First-principles data

| crystal | symmetry | case | functional | result |
|---|---|---|---|---|
| AlSBr | C2/m | - | r2SCAN+D3(BJ) | calculated minimum direct band gap 3.722 eV |
| Cs₂MgH₄ | No. 139 | - | HSE06 hybrid DFT | calculated minimum direct band gap 4.195 eV; G_VRH 11.59 GPa; Young's modulus (Voigt–Reuss–Hill average) 27.67 GPa; elastic tensor component C11 35.81 GPa; elastic tensor component C12 11.56 GPa; elastic tensor component C13 6.07 GPa |
| C3H3BrN2O3 | P21/m | at 4 GPa | CAM-B3LYP | calculated minimum direct band gap 6.895 eV |
| InGaSTe | Ima2 | at 4.5 GPa | HSE06 hybrid DFT | calculated minimum direct band gap 0.297 eV |